near-interface O vacancy in GeO2/Ge(111), at a depth of 2.3 Å in amorphous GeO2 from interface 1, 2-fold coordinated by Ge; HSE06 hybrid DFT (remark: one site in one model; one charge is only metastable; the carrier is trapped on other atoms nearby; this method missed its lab check); energy of the 0/-2 charge transition level above the valence-band maximum of germanium 1.18 eV; EC − Et (0/-2, Ge) -0.52 eV; ε(0/-2) − E_VBM, a-GeO2 4.55 eV; CTL (0/-2) depth below the a-GeO2 CBM 0.64 eV
near-interface H interstitial in HfO2/Ge(001), 1.4 Å into the amorphous HfO2 from interface 2, the lower (001) face of Ge against HfO2, bonded to 1 O at charge +1, bonded to 2 Hf at charge -1; HISS (remark: one site in one model; one charge is only metastable; includes a wider rearrangement of the stack; its depth differs with its charge; the same calculation in HSE06 missed its lab check); energy of the +1/-1 charge transition level above the valence-band maximum of germanium 2.42 eV
interstitial H near the interface of Al2O3 on Ge(001), 0.7 Å into the amorphous Al2O3 from interface 1, the upper (001) face of Ge against Al2O3, bonded to 1 O at charge +1, bonded to 1 O at charge -1; TASK (remark: one site in one model; one charge is only metastable; includes a wider rearrangement of the stack; the H stays a proton, with its electrons on the stack's own atoms; its depth differs with its charge; the same calculation in HSE06 missed its lab check); energy of the +1/0 charge transition level above the valence-band maximum of germanium 2.07 eV; energy of the 0/-1 charge transition level above the valence-band maximum of germanium -1.13 eV